{"formula": "tetragonal Pd6AlGe", "sg": "P4/mmm, #123", "xc": "r²SCAN", "average Bader volume of Pd [Å³]": 16.1, "average Bader volume of Al [Å³]": 7.1, "average Bader volume of Ge [Å³]": 13.6}